Simulation summary

- cubic AlRu [Pm-3m]: PBEsol + non-self-consistent spin-orbit coupling on rescaled r2SCAN geometries Fermi-level density of states D(EF) of the bulk crystal 0.787 states/(eV atom)